Simulation summary

BiSb3S6 [P2_1/m, no. 11]
functional: HSE06+D3
E_f: -0.33 eV per atom

Li7W5O16 [P1]
functional: r²SCAN+U+rVV10
E_f: -2.23 eV per atom

RbSH [P2_1/m, no. 11]
functional: r²SCAN+rVV10
E_f: -0.92 eV per atom
experiment: RbSH (R-3m): formation enthalpy -62.4 kcal/mol, or -0.902 eV/atom (298 K)

BaThO3 [Pm-3m]
functional: r²SCAN
E_f: -3.53 eV per atom

Ag18Bi5IrSe18 [P1, no. 1]
functional: r²SCAN+rVV10
E_f: -0.15 eV per atom

SnTe3O8 [Ia-3, no. 206]
functional: r²SCAN
E_f: -1.28 eV per atom
experiment: formation enthalpy -1642 kJ/mol (cubic, 298 K, transpiration and drop calorimetry)

ZnAlSbTe [Pmn2_1, no. 31]
functional: r²SCAN+rVV10
E_f: -0.37 eV per atom

BaSrZnWO6 [F-43m, no. 216]
functional: r²SCAN+rVV10
E_f: -2.76 eV per atom

ScTiP [P4/nmm, no. 129]
functional: r²SCAN+rVV10
E_f: -1.26 eV per atom

BiCd3O6 [R-3, no. 148]
functional: r²SCAN
E_f: -1.02 eV per atom

ZnSnO2 [C2/m, no. 12]
functional: r²SCAN
E_f: -1.39 eV per atom

LiRhGa2 [Fm-3m]
functional: r²SCAN
E_f: -0.58 eV per atom